Computed values

an O vacancy with added NH near the interface of monoclinic HfO2(001) on amorphous SiO2, 2.0 Å into the amorphous SiO2 from interface 1
functional: HSE
remark: one site in one model; a metastable level; this method missed its lab check
(+3/+2) charge transition level above the VBM of monoclinic HfO$_2$: 2.03 eV
(+2/+1) charge transition level above the VBM of monoclinic HfO$_2$: 1.63 eV